Calculated properties

When the gas-phase dissociative ionization e⁻ + GaMe2(SiMe3) → GaMe(SiMe3)⁺ + CH3 + 2 e⁻ is calculated with B2GP-PLYP-D3(BJ)//ωB97X-D3(BJ) (remark: not checked against measurements), the thermochemical threshold energy at 0 K is 8.47 eV. We ran PBE0-D3(BJ)//ωB97X-D3(BJ) on the ionizing electron–FeI2(CO)4 collision producing FeI2(CO)3 + CO⁺ + 2e in the gas phase (remark: not checked against measurements; a ground state's spin is unsure) and found that its thermochemical threshold energy at 0 K is 15.12 eV.